Computed values

According to AM05, the neutral point defect Cl_i in TlHgInCl6 (P312, trigonal) (27-atom supercell) has a net spin magnetisation per cell of 1 Bohr magnetons and a maximum site-projected spin moment of 0.462 Bohr magnetons.

According to TASK, the neutral point defect V_Sc in Mg2ScTaO6 (R3, rhombohedral) (40-atom supercell) has a net spin magnetisation per cell of 3 Bohr magnetons and a maximum site-projected spin moment of 0.686 Bohr magnetons.

According to r2SCAN meta-GGA, the point defect Mn_B in cubic BAs (site fraction 1/27) has a net spin magnetisation per cell of 4 Bohr magnetons and a maximum site-projected spin moment of 3.533 Bohr magnetons.

At the r2SCAN meta-GGA level, Se substituting for I in KICl2 (R-3m) (1 in 7) shows a net spin magnetisation per cell of 1 Bohr magnetons and a maximum site-projected spin moment of 0.532 Bohr magnetons.

According to DFT-LDA, the neutral point defect V_Mg (site 1 of 2) in Mg2Cd3ZnSe6 (Cm, monoclinic) (36-atom supercell) (remark: doubtful) has a net spin magnetisation per cell of 0.499 Bohr magnetons and a maximum site-projected spin moment of 0.068 Bohr magnetons.

At the r2SCAN meta-GGA level, the neutral point defect V_Cd (site 2 of 3) in Cd3Hg3SeTe5 (P3m1, trigonal) (36-atom supercell) (remark: doubtful: the moment doesn't fit the electron count, so bands are partly filled on this k-mesh) shows a net spin magnetisation per cell of 0.879 Bohr magnetons and a maximum site-projected spin moment of 0.111 Bohr magnetons.

At the GGA-PBEsol level, the point defect Mg_W in Ba3W2O9 (R-3c, rhombohedral) (site fraction 1/4) shows a net spin magnetisation per cell of 4 Bohr magnetons and a maximum site-projected spin moment of 0.674 Bohr magnetons.

At the GGA-PBEsol level, the neutral point defect V_O (site 1 of 4) in Gd3BiO7 (Cmcm, orthorhombic) (44-atom supercell) shows a net spin magnetisation per cell of 84 Bohr magnetons and a maximum site-projected spin moment of 6.863 Bohr magnetons.

According to r2SCAN+D3(BJ), a neutral F interstitial in Ga5AlAsSb5 (Pm) (24-atom cell) (remark: doubtful: the moment doesn't fit the electron count, so bands are partly filled on this k-mesh) has a net spin magnetisation per cell of 0.704 Bohr magnetons and a maximum site-projected spin moment of 0.148 Bohr magnetons.

According to GGA-PBEsol, S substituting for I (site 2 of 4) in RaI4 (P-1) (1 in 24) has a net spin magnetisation per cell of 0.998 Bohr magnetons and a maximum site-projected spin moment of 0.268 Bohr magnetons.

At the MVS level, the neutral point defect V_Al in In2Al2NP3 (Pmm2, orthorhombic) (32-atom supercell) (remark: doubtful: the moment doesn't fit the electron count, so bands are partly filled on this k-mesh) shows a net spin magnetisation per cell of 2.351 Bohr magnetons and a maximum site-projected spin moment of 0.330 Bohr magnetons.

According to vdW-DF-cx, the neutral point defect V_In (site 2 of 5) in In8N3As5 (Pmm2, orthorhombic) (32-atom supercell) (remark: doubtful: the moment doesn't fit the electron count, so bands are partly filled on this k-mesh) has a net spin magnetisation per cell of 1.837 Bohr magnetons and a maximum site-projected spin moment of 0.646 Bohr magnetons.